DFT results

| crystal | space group | system | functional | remark | formation energy with Fermi level in mid gap [eV] | most stable charge with Fermi level in mid gap [e] |
|---|---|---|---|---|---|---|
| Aurivillius-phase SrBi₂Ta₂O₉ | Cmc2₁ | In substitutional on Sr (In_Sr), μ_i = μ_i(pure element) for every species | rev-vdW-DF2 with HSE06 band edges | not checked against measurements | 4.35 | 1 |